DFT results

- In-Ga-O in the amorphous phase (In:Ga at. ratio 1:1), O atom (bonded to 2 In and 2 Ga; 3.08 Å from the defect) at interstitial H (charge -1; as a hydroxyl; nearest metals Ga at 2.3 Å, Ga at 2.6 Å, In at 2.6 Å, In at 2.9 Å and Ga at 3.1 Å): DFT-r2SCAN (remark: not checked against measurements; a learned potential made the glass; metals trap two of the electrons, and in HSE06 such forms are almost never as stable as charge +1; includes a lasting rearrangement of the glass; without the cell's charged background, about 0.2 eV higher per unit of positive charge; with the core hole its sign may differ) initial-state O 1s binding-energy shift (relative to its element's mean in the defect-free film) 0.37 eV, initial-state O 1s binding-energy shift (relative to the same atom without the defect) 0.01 eV
- Ga-Zn-O in the amorphous phase (Ga:Zn at. ratio 5:1), O atom (bonded to 1 Ga and 2 Zn; 3.95 Å from the defect) at an O vacancy holding two H (charge 0; as two H on metals; the missing O was bonded to 3 Ga; nearest metals Ga at 1.7 Å, Ga at 1.9 Å, Ga at 2.3 Å, Ga at 3.3 Å and Ga at 3.4 Å): DFT-r2SCAN (remark: not checked against measurements; a learned potential made the glass; with the core hole its sign may differ) initial-state O 1s binding-energy shift (relative to its element's mean in the defect-free film) -0.88 eV, initial-state O 1s binding-energy shift (relative to the same atom without the defect) 0.02 eV
- In-Ga-O in the amorphous phase (In:Ga at. ratio 3:1), O atom (bonded to 1 In and 2 Ga; 3.66 Å from the defect) at interstitial H (charge +1; as a hydroxyl; nearest metals Ga at 2.2 Å, In at 2.6 Å, In at 2.6 Å, In at 2.7 Å and In at 2.7 Å): DFT-r2SCAN (remark: not checked against measurements; a learned potential made the glass; without the cell's charged background, about 0.2 eV higher per unit of positive charge; with the core hole its sign may differ) initial-state O 1s binding-energy shift (relative to its element's mean in the defect-free film) 0.58 eV, initial-state O 1s binding-energy shift (relative to the same atom without the defect) 0.15 eV
- In-Zn-O in the amorphous phase (In:Zn at. ratio 5:1), O atom (bonded to 2 In and 2 Zn; to 3 In and 1 Zn without the defect; 3.65 Å from the defect) at interstitial H (charge -1; as a hydroxyl; nearest metals In at 2.6 Å, In at 2.7 Å, In at 2.7 Å, In at 3.0 Å and In at 3.1 Å): DFT-r2SCAN (remark: not checked against measurements; a learned potential made the glass; it may ionize in a larger cell; metals trap two of the electrons, and in HSE06 such forms are almost never as stable as charge +1; includes a lasting rearrangement of the glass; without the cell's charged background, about 0.2 eV higher per unit of positive charge; with the core hole its sign may differ) initial-state O 1s binding-energy shift (relative to its element's mean in the defect-free film) -0.46 eV, initial-state O 1s binding-energy shift (relative to the same atom without the defect) -0.31 eV
- Ga-Zn-O in the amorphous phase (Ga:Zn at. ratio 1:5), O atom (bonded to 4 Zn; 3.87 Å from the defect) at interstitial H (charge +1; as a hydroxyl; nearest metals Zn at 2.3 Å, Zn at 2.3 Å, Zn at 2.4 Å, Zn at 2.6 Å and Zn at 2.9 Å): DFT-r2SCAN (remark: not checked against measurements; a learned potential made the glass; without the cell's charged background, about 0.2 eV higher per unit of positive charge; with the core hole its sign may differ) initial-state O 1s binding-energy shift (relative to its element's mean in the defect-free film) -0.02 eV, initial-state O 1s binding-energy shift (relative to the same atom without the defect) 0.08 eV
- a-InGaZnO (In:Ga:Zn = 3:1:1), O atom (bonded to 3 In; 3.69 Å from the defect) at an O vacancy holding one H (charge +1; as H on metal; the missing O was bonded to 3 In and 1 Zn; nearest metals In at 2.1 Å, In at 2.2 Å, Zn at 2.2 Å, In at 2.4 Å and Ga at 2.9 Å): DFT-r2SCAN (remark: not checked against measurements; a learned potential made the glass; without the cell's charged background, about 0.2 eV higher per unit of positive charge; with the core hole its sign may differ) initial-state O 1s binding-energy shift (relative to its element's mean in the defect-free film) -0.04 eV, initial-state O 1s binding-energy shift (relative to the same atom without the defect) 0.04 eV
- In-Zn-O in the amorphous phase (In:Zn at. ratio 1:2), O atom (bonded to 3 In and 1 Zn; 3.75 Å from the defect) at an O vacancy with two H 4.3 Å away (charge 0; as two H on metals; the missing O was bonded to 4 In; the metals nearest to the vacant site are In at 2.2 Å, In at 2.7 Å, In at 2.7 Å, In at 2.9 Å and Zn at 3.0 Å): DFT-r2SCAN (remark: not checked against measurements; a learned potential made the glass; includes a lasting rearrangement of the glass; with the core hole its sign may differ) initial-state O 1s binding-energy shift (relative to its element's mean in the defect-free film) -0.03 eV, initial-state O 1s binding-energy shift (relative to the same atom without the defect) -0.06 eV
- In-Zn-O in the amorphous phase (In:Zn at. ratio 1:3), O atom (bonded to 1 In and 3 Zn; 2.69 Å from the defect) at an O vacancy holding one H (charge -1; as H on metal; the missing O was bonded to 2 In and 2 Zn; nearest metals Zn at 2.1 Å, In at 2.2 Å, In at 2.3 Å, Zn at 2.8 Å and Zn at 3.0 Å): DFT-r2SCAN (remark: not checked against measurements; a learned potential made the glass; it may ionize in a larger cell; metals trap two of the electrons, and in HSE06 such forms are almost never as stable as charge +1; without the cell's charged background, about 0.2 eV higher per unit of positive charge; with the core hole its sign may differ) initial-state O 1s binding-energy shift (relative to its element's mean in the defect-free film) 0.37 eV, initial-state O 1s binding-energy shift (relative to the same atom without the defect) -0.15 eV
- a-InGaZnO (In:Ga:Zn = 5:1:6), O atom (bonded to 3 In and 1 Zn; 2.93 Å from the defect) at an O vacancy holding two H (charge 0; as one H on metal and a hydroxyl; the missing O was bonded to 2 In and 1 Ga; nearest metals Ga at 1.9 Å, In at 2.3 Å, In at 2.5 Å, Zn at 3.2 Å and Zn at 3.8 Å): DFT-r2SCAN (remark: not checked against measurements; a learned potential made the glass; it may ionize in a larger cell; with the core hole its sign may differ) initial-state O 1s binding-energy shift (relative to its element's mean in the defect-free film) -0.01 eV, initial-state O 1s binding-energy shift (relative to the same atom without the defect) -0.03 eV
- a-InGaZnO (In:Ga:Zn = 10:1:1), O atom (bonded to 3 In and 1 Ga; 3.13 Å from the defect) at interstitial H (charge -1; as H on metal; nearest metals In at 1.9 Å, In at 2.2 Å, Ga at 2.9 Å, Zn at 2.9 Å and In at 3.1 Å): DFT-r2SCAN (remark: not checked against measurements; a learned potential made the glass; usually not the lowest form at this charge; without the cell's charged background, about 0.2 eV higher per unit of positive charge; with the core hole its sign may differ) initial-state O 1s binding-energy shift (relative to its element's mean in the defect-free film) 0.21 eV, initial-state O 1s binding-energy shift (relative to the same atom without the defect) 0.07 eV
- amorphous In-Ga-Zn oxide (In:Ga:Zn = 4:1:1), O atom (bonded to 2 In and 2 Ga; 3.20 Å from the defect) at an O vacancy holding two H (charge +2; as one H on metal and a hydroxyl; the missing O was bonded to 4 In; nearest metals In at 2.1 Å, In at 2.3 Å, In at 2.5 Å, In at 2.6 Å and Ga at 3.3 Å): DFT-r2SCAN (remark: not checked against measurements; a learned potential made the glass; without the cell's charged background, about 0.2 eV higher per unit of positive charge; with the core hole its sign may differ) initial-state O 1s binding-energy shift (relative to its element's mean in the defect-free film) 0.58 eV, initial-state O 1s binding-energy shift (relative to the same atom without the defect) 0.01 eV
- Ga-Zn-O in the amorphous phase (Ga:Zn at. ratio 2:1), O atom (neighbours Ga at 1.83 Å (which has 4 O), Zn at 1.89 Å (4 O), Zn at 1.90 Å (4 O); 2.83 Å from the defect) at an O vacancy holding one H (charge +1; as H on metal; the missing O was bonded to 2 Ga and 1 Zn; nearest metals Ga at 1.7 Å, Zn at 3.0 Å, Ga at 3.0 Å, Ga at 3.2 Å and Ga at 3.5 Å): DFT-r2SCAN (remark: not checked against measurements; a learned potential made the glass; includes a lasting rearrangement of the glass; without the cell's charged background, about 0.2 eV higher per unit of positive charge; with the core hole its sign may differ) initial-state O 1s binding-energy shift (relative to its element's mean in the defect-free film) -0.24 eV, initial-state O 1s binding-energy shift (relative to the same atom without the defect) 0.73 eV
- a-InGaZnO (In:Ga:Zn = 1:3:6), O atom (bonded to 1 Ga and 2 Zn; to 1 In, 1 Ga and 1 Zn without the defect; 3.77 Å from the defect) at an O vacancy (charge +2; the missing O was bonded to 2 Ga and 2 Zn; nearest metals Zn at 2.1 Å, Ga at 2.5 Å, Zn at 2.5 Å, Ga at 3.3 Å and Ga at 3.3 Å): DFT-r2SCAN (remark: not checked against measurements; a learned potential made the glass; includes a lasting rearrangement of the glass; without the cell's charged background, about 0.2 eV higher per unit of positive charge; with the core hole its sign may differ) initial-state O 1s binding-energy shift (relative to its element's mean in the defect-free film) -0.61 eV, initial-state O 1s binding-energy shift (relative to the same atom without the defect) -0.12 eV
- a-InGaZnO (In:Ga:Zn = 1:1:2), O atom (bonded to 2 In and 2 Zn; 3.21 Å from the defect) at interstitial H (charge +1; as a hydroxyl; nearest metals Ga at 2.5 Å, Zn at 2.6 Å, Ga at 2.7 Å, In at 2.7 Å and In at 2.8 Å): DFT-r2SCAN (remark: not checked against measurements; a learned potential made the glass; includes a lasting rearrangement of the glass; without the cell's charged background, about 0.2 eV higher per unit of positive charge; with the core hole its sign may differ) initial-state O 1s binding-energy shift (relative to its element's mean in the defect-free film) -0.15 eV, initial-state O 1s binding-energy shift (relative to the same atom without the defect) -0.20 eV
- a-InGaZnO₄, O atom (bonded to 1 Ga and 2 Zn; 2.67 Å from the defect) at an O vacancy (charge +2; the missing O was bonded to 4 Zn; nearest metals Zn at 2.3 Å, Zn at 2.4 Å, Zn at 2.4 Å, Zn at 3.3 Å and Zn at 3.4 Å): DFT-r2SCAN (remark: not checked against measurements; a learned potential made the glass; without the cell's charged background, about 0.2 eV higher per unit of positive charge; with the core hole its sign may differ) initial-state O 1s binding-energy shift (relative to its element's mean in the defect-free film) 0.12 eV, initial-state O 1s binding-energy shift (relative to the same atom without the defect) 0.15 eV
- In-Ga-O in the amorphous phase (In:Ga at. ratio 1:5), O atom (bonded to 3 Ga; 3.66 Å from the defect) at interstitial H (charge -1; as a hydroxyl; nearest metals Ga at 2.6 Å, Ga at 2.6 Å, Ga at 2.7 Å, Ga at 2.8 Å and Ga at 3.0 Å): DFT-r2SCAN (remark: not checked against measurements; a learned potential made the glass; metals trap two of the electrons, and in HSE06 such forms are almost never as stable as charge +1; includes a lasting rearrangement of the glass; without the cell's charged background, about 0.2 eV higher per unit of positive charge; with the core hole its sign may differ) initial-state O 1s binding-energy shift (relative to its element's mean in the defect-free film) 0.37 eV, initial-state O 1s binding-energy shift (relative to the same atom without the defect) -0.41 eV
- Ga-Zn-O in the amorphous phase (Ga:Zn at. ratio 1:2), O atom (bonded to 1 Ga and 3 Zn; 3.19 Å from the defect) at an O vacancy (charge 0; the missing O was bonded to 2 Ga and 1 Zn; nearest metals Zn at 1.5 Å, Ga at 1.9 Å, Ga at 2.4 Å, Ga at 2.9 Å and Zn at 3.2 Å): DFT-r2SCAN (remark: not checked against measurements; a learned potential made the glass; includes a lasting rearrangement of the glass; with the core hole its sign may differ) initial-state O 1s binding-energy shift (relative to its element's mean in the defect-free film) -0.19 eV, initial-state O 1s binding-energy shift (relative to the same atom without the defect) -0.05 eV
- amorphous In-Ga-Zn oxide (In:Ga:Zn = 2:1:3), O atom (bonded to 1 Ga and 2 Zn; 3.69 Å from the defect) at an O vacancy (charge 0; the missing O was bonded to 1 In, 1 Ga and 1 Zn; nearest metals Ga at 1.7 Å, Zn at 1.7 Å, In at 2.2 Å, In at 3.0 Å and Zn at 3.3 Å): DFT-r2SCAN (remark: not checked against measurements; a learned potential made the glass; with the core hole its sign may differ) initial-state O 1s binding-energy shift (relative to its element's mean in the defect-free film) -0.23 eV, initial-state O 1s binding-energy shift (relative to the same atom without the defect) 0.00 eV
- In-Zn-O in the amorphous phase (In:Zn at. ratio 1:5), O atom (bonded to 4 Zn; 3.63 Å from the defect) at an O vacancy (charge +2; the missing O was bonded to 4 Zn; nearest metals Zn at 2.0 Å, Zn at 2.1 Å, Zn at 2.3 Å, Zn at 2.5 Å and Zn at 3.3 Å): DFT-r2SCAN (remark: not checked against measurements; a learned potential made the glass; includes a lasting rearrangement of the glass; without the cell's charged background, about 0.2 eV higher per unit of positive charge; with the core hole its sign may differ) initial-state O 1s binding-energy shift (relative to its element's mean in the defect-free film) 0.36 eV, initial-state O 1s binding-energy shift (relative to the same atom without the defect) 0.36 eV